Calculations on BiI2Br in P1, #1 with SCAN+rVV10 yield an energy relative to the composition-weighted average of BiBr3 and BiI3 in their R-3 forms of 5.292 meV atom⁻¹.